crystal & case & functional & remark & result \\
\hline
Pt(CO)$_2$ adspecies on the Si-terminated (011) surface of PtSi (cell axes b < a < c) & - & rev-vdW-DF2 & - & net Bader charge on the adsorbate -0.44 e; work function change on adsorption (one adsorbate per 1.58 nm²) -0.02 eV; highest harmonic wavenumber of the adsorbate 2025 cm-1 \\
PO on the (0001) surface of ruthenium & - & rev-vdW-DF2 & - & net Bader charge on the adsorbate -0.19 e; work function change on adsorption (one adsorbate per 1.02 nm²) 0.73 eV; highest harmonic wavenumber of the adsorbate 1184 cm-1 \\
BH2 adsorbed on Ir(111) precovered with 7.8 F per nm² & 1.03 nm² cell & rev-vdW-DF2 & - & net Bader charge on the adsorbate 0.30 e; work function change on adsorption -0.20 eV; highest harmonic wavenumber of the adsorbate 1812 cm-1 \\
InCl$_3$(ads) on bare α-phase Al$_2$O$_3$(0001) & adsorbed as the whole molecule, 0.73 per square nanometre & r2SCAN+rVV10 & - & net Bader charge on the adsorbate -0.27 e; vacuum level shift on adsorption 0.12 eV \\
CCHCHCHCO on the (111) surface of platinum & - & rev-vdW-DF2 & - & net Bader charge on the adsorbate -0.15 e; work function change on adsorption (one adsorbate per 1.29 nm²) -0.49 eV; highest harmonic wavenumber of the adsorbate 3055 cm-1 \\
CoCp2 adsorbed on bare Cu(111) & adsorbed as the whole molecule, 1.14 per square nanometre & r2SCAN+rVV10 & - & net Bader charge on the adsorbate 0.29 e; work function change on adsorption -2.01 eV; magnitude of the adsorbate's Hirshfeld spin moment 0.50 μB \\
1,2,4-triazole adsorbed on Mo(110), with half a layer of O in threefold hollows (2×1) & adsorbed as the whole molecule, 0.89 per square nanometre & r2SCAN+rVV10 & - & net Bader charge on the adsorbate 0.09 e; work function change on adsorption -0.59 eV \\
C$_2$H$_5$ on Si-terminated tetragonal MoSi$_2$(112) & - & rev-vdW-DF2 & - & net Bader charge on the adsorbate -0.61 e; work function change on adsorption (one adsorbate per 1.24 nm²) -0.18 eV; highest harmonic wavenumber of the adsorbate 2996 cm-1 \\
BHF on the (110) surface of tungsten & - & rev-vdW-DF2 & - & net Bader charge on the adsorbate -0.64 e; work function change on adsorption (one adsorbate per 1.14 nm²) 0.16 eV; highest harmonic wavenumber of the adsorbate 1728 cm-1 \\
Mo(HN(CH3)2)(N(CH3)2)3N adsorbed on Mo/N-terminated β-Mo2N(001) & - & rev-vdW-DF2 & some starts fell apart, so it may be short-lived & net Bader charge on the adsorbate -1.14 e; work function change on adsorption (one adsorbate per 1.62 nm²) -1.29 eV; highest harmonic wavenumber of the adsorbate 3337 cm-1 \\
CH3CH(CH)CH3 adsorbed on Al/Ni-terminated NiAl(110) & - & rev-vdW-DF2 & - & net Bader charge on the adsorbate -0.88 e; work function change on adsorption (one adsorbate per 0.94 nm²) -0.40 eV; highest harmonic wavenumber of the adsorbate 3003 cm-1 \\
SiH adsorbed on Rh(111) already carrying 7.9 CO adsorbates per square nanometre & lateral cell area: 1.01 nm² & rev-vdW-DF2 & - & net Bader charge on the adsorbate 1.07 e; work function change on adsorption -0.57 eV; highest harmonic wavenumber of the adsorbate 2156 cm-1 \\
Hf(HCl)(NH$_2$)Cl$_2$/HfN(100) with mixed Hf/N termination & - & rev-vdW-DF2 & the program warned about an electronic state & net Bader charge on the adsorbate -0.53 e; work function change on adsorption (one adsorbate per 1.03 nm²) -0.02 eV; highest harmonic wavenumber of the adsorbate 3405 cm-1 \\
atomic H adsorbed on Co/Si-terminated CoSi(100) precovered with 3.8 CO per nm² & lateral cell area: 1.56 nm² & rev-vdW-DF2 & - & net Bader charge on the adsorbate -0.17 e; work function change on adsorption 0.07 eV; highest harmonic wavenumber of the adsorbate 1882 cm-1 \\
SiH3(NiPr2) adsorbed on fluorinated monoclinic ZrO2(-111), with 18.0 F per nm² & coverage 0.75 per nm², intact & r2SCAN+rVV10 & the surface is metastable, as it has a lower form; a bond of the surface opens & net Bader charge on the adsorbate 0.17 e; vacuum level shift on adsorption -0.72 eV \\
SiHMe3 adsorbed on Ge(100)-(2×1), with one H on each dimer atom & coverage 0.78 per nm², intact & r2SCAN+rVV10 & - & net Bader charge on the adsorbate -0.02 e; vacuum level shift on adsorption -0.16 eV \\